We ran a constant relaxation time in r2SCAN with spin-orbit coupling on NaCu3TiSe4 (P-43m) (temperature: 600, doping: 21) and found that its thermopower at 600 K for electron doping of 10²¹ cm⁻³ within the constant scattering time approximation is -144 μV/K and its Seebeck coefficient at 600 K and a hole concentration of 10²¹ cm⁻³ in the constant relaxation time approximation is 121 μV/K.

When Ti$_{3}$Se$_{2}$S$_{4}$ (C2/m, No. 12) (temperature: 600, bands: hse06, doping: 21) is calculated with Boltzmann transport at a constant relaxation time (r2SCAN's bands fitted to HSE06's, with spin-orbit coupling), the thermopower at 600 K for electron doping of 10²¹ cm⁻³ within the constant scattering time approximation is -128 μV/K, the electron transport effective mass at 600 K and a carrier density of 10²¹ cm⁻³ is 0.82 m₀, the electron complexity factor at 600 K and n = 10²¹ cm⁻³ is 5.1, the (S²σ)_max for electron doping (CRTA, τ = 10 fs, T = 600 K) is 56.4 μW/(cm K²), the best-axis power factor S²σ at optimal electron doping at 600 K for a relaxation time of 10 fs is 83.6 μW/(cm K²) and the thermoelectric power factor (PF) anisotropy ratio, best/worst axis, with electron doping optimized for the best axis (T = 600 K) is 13.5.

We ran a constant relaxation time in r2SCAN with spin-orbit coupling on Li2CeP2 (P-3m1) (temperature: 600, doping: 21) and found that its thermopower at 600 K for electron doping of 10²¹ cm⁻³ within the constant scattering time approximation is -390 μV/K and its Seebeck coefficient at 600 K and a hole concentration of 10²¹ cm⁻³ in the constant relaxation time approximation is 238 μV/K.

We ran Boltzmann transport at a constant relaxation time (r2SCAN's bands fitted to HSE06's, with spin-orbit coupling) on Ba$_{2}$YNbO$_{6}$ (Fm$\bar{3}$m, No. 225) (temperature: 600, bands: hse06, doping: 21) and found that its thermopower at 600 K for electron doping of 10²¹ cm⁻³ within the constant scattering time approximation is -143 μV/K, its electron transport effective mass at 600 K and a carrier density of 10²¹ cm⁻³ is 0.80 m₀, its electron complexity factor at 600 K and n = 10²¹ cm⁻³ is 6.7, its (S²σ)_max for electron doping (CRTA, τ = 10 fs, T = 600 K) is 73.0 μW/(cm K²), its best-axis power factor S²σ at optimal electron doping at 600 K for a relaxation time of 10 fs is 73.0 μW/(cm K²) and its thermoelectric power factor (PF) anisotropy ratio, best/worst axis, with electron doping optimized for the best axis (T = 600 K) is 1.0.

We ran Boltzmann transport at a constant relaxation time (r2SCAN's bands fitted to HSE06's, with spin-orbit coupling) on Ba$_{2}$TiSnO$_{6}$ (Fm$\bar{3}$m, No. 225) (temperature: 600, bands: hse06, doping: 21) and found that its thermopower at 600 K for electron doping of 10²¹ cm⁻³ within the constant scattering time approximation is -230 μV/K, its electron transport effective mass at 600 K and a carrier density of 10²¹ cm⁻³ is 2.22 m₀, its electron complexity factor at 600 K and n = 10²¹ cm⁻³ is 4.6, its (S²σ)_max for electron doping (CRTA, τ = 10 fs, T = 600 K) is 66.8 μW/(cm K²), its best-axis power factor S²σ at optimal electron doping at 600 K for a relaxation time of 10 fs is 66.8 μW/(cm K²) and its thermoelectric power factor (PF) anisotropy ratio, best/worst axis, with electron doping optimized for the best axis (T = 600 K) is 1.0.

We ran a constant relaxation time in r2SCAN with spin-orbit coupling on alpha-PdCl2 (Pnnm) (temperature: 600, doping: 21) and found that its thermopower at 600 K for electron doping of 10²¹ cm⁻³ within the constant scattering time approximation is -232 μV/K and its Seebeck coefficient at 600 K and a hole concentration of 10²¹ cm⁻³ in the constant relaxation time approximation is 98 μV/K.